DFT results

According to r2SCAN meta-GGA, In migration by the vacancy mechanism in NbN in P-6m2 (on Nb's site, paired with a vacancy of Nb, rich limits set by the pure elements or spontaneous vacancies, ignoring other compounds) (remark: this method missed its lab check; diffusion in real samples may be far faster) has an Ea for diffusion, equilibrium cv, Nb-rich of 6.25 eV and an Ea for diffusion, equilibrium cv, N-rich of 3.59 eV. According to RPBE on r2SCAN geometries, vacancy-assisted Ti migration in NbSi₂ in P6₂22 (substitutional on the Nb site, paired with a Nb vacancy, chemical potentials limited by the elemental phases or spontaneous vacancy formation, competing compounds neglected) (remark: the same calculation in r2SCAN missed its lab check; an upper bound; diffusion in real samples may be far faster) has an Ea for diffusion, equilibrium cv, Nb-rich of 8.06 eV and an Ea for diffusion, equilibrium cv, Si-rich of 6.48 eV. At the r2SCAN meta-GGA level, vacancy-assisted Li migration in IrSi in Pnma (at a Si lattice site with a paired Si vacancy, cell axes ordered b < a < c, rich limits bounded by the pure elements or by spontaneously forming vacancies, no competing compounds included) (remark: this method missed its lab check; diffusion in real samples may be far faster) shows an Ea for diffusion, equilibrium cv, Ir-rich of 2.69 eV and an Ea for diffusion, equilibrium cv, Si-rich of 4.16 eV. At the r2SCAN meta-GGA level, Ni diffusion via vacancies in Ni₃Si in Pm3̄m (self-diffusion, element-rich limits from the pure elements or the onset of spontaneous vacancy formation, other compounds neglected) (remark: this method missed its lab check; an upper bound; diffusion in real samples may be far faster) shows an Ea for diffusion, equilibrium cv, Ni-rich of 2.67 eV and an Ea for diffusion, equilibrium cv, Si-rich of 2.09 eV. According to RPBE on r2SCAN geometries, vacancy-assisted Ni migration in OsAl in Pm3̄m (substitutional on the Os site, paired with an Os vacancy, chemical potentials limited by the elemental phases or spontaneous vacancy formation, competing compounds neglected) (remark: the same calculation in r2SCAN missed its lab check; an upper bound; diffusion in real samples may be far faster) has an Ea for diffusion, equilibrium cv, Os-rich of 3.96 eV and an Ea for diffusion, equilibrium cv, Al-rich of 3.24 eV. According to RPBE on r2SCAN geometries, vacancy-assisted Ge migration in VN in P6̄m2 (substitutional on the N site, paired with a N vacancy, chemical potentials limited by the elemental phases or spontaneous vacancy formation, competing compounds neglected) (remark: the same calculation in r2SCAN missed its lab check; a structure wasn't relaxed in its final electronic state; diffusion in real samples may be far faster) has an Ea for diffusion, equilibrium cv, V-rich of 3.93 eV and an Ea for diffusion, equilibrium cv, N-rich of 5.88 eV. At the r2SCAN meta-GGA level, vacancy-assisted Li migration in NiSi₂ in Fm3̄m (substitutional on the Si site, paired with a Si vacancy, chemical potentials limited by the elemental phases or spontaneous vacancy formation, competing compounds neglected) (remark: this method missed its lab check; may not be converged with the cell's size; an upper bound; diffusion in real samples may be far faster) shows an Ea for diffusion, equilibrium cv, Ni-rich of 1.68 eV and an Ea for diffusion, equilibrium cv, Si-rich of 1.85 eV. At the optB86b-vdW on r2SCAN geometries level, vacancy-assisted Y migration in Ti₂CN in I4₁/amd (ordered compound, not a random alloy, X_Ti–V_Ti pair (X = migrating atom)) (remark: the same calculation in r2SCAN missed its lab check; diffusion in real samples may be far faster) shows a diffusion activation energy at the equilibrium vacancy concentration, bulk Ti reference of 10.06 eV. According to RPBE on r2SCAN geometries, Sb migration by the vacancy mechanism in Ir in Fm-3m (on Ir's site, paired with a vacancy of Ir) (remark: the same calculation in r2SCAN missed its lab check on differences between solutes) has a diffusion activation energy at the equilibrium vacancy concentration of 3.40 eV and an activation energy of diffusion at a fixed vacancy concentration of 1.92 eV. At the RPBE on r2SCAN geometries level, vacancy-assisted Sb migration in ScAl in Pm3̄m (substitutional on the Al site, paired with an Al vacancy, chemical potentials limited by the elemental phases or spontaneous vacancy formation, competing compounds neglected) (remark: the same calculation in r2SCAN missed its lab check; the whole cell distorts, so it may depend on the cell's size; an upper bound; diffusion in real samples may be far faster) shows an Ea for diffusion, equilibrium cv, Sc-rich of 2.42 eV and an Ea for diffusion, equilibrium cv, Al-rich of 3.28 eV. According to optB86b-vdW on r2SCAN geometries, vacancy-assisted Rh migration in Ta₂AlC in P6₃/mmc (substitutional on the Al site, paired with V_Al) (remark: the same calculation in r2SCAN missed its lab check; diffusion in real samples may be far faster) has a diffusion activation energy at the equilibrium vacancy concentration, bulk Al reference of 3.77 eV. At the optB86b-vdW on r2SCAN geometries level, Pd migration by the vacancy mechanism in Ti2N in P42/mnm (on Ti's site, paired with a vacancy of Ti, rich limits set by the pure elements or spontaneous vacancies, ignoring other compounds) (remark: the same calculation in r2SCAN missed its lab check; diffusion in real samples may be far faster) shows an Ea for diffusion, equilibrium cv, Ti-rich of 5.61 eV and an Ea for diffusion, equilibrium cv, N-rich of 3.43 eV.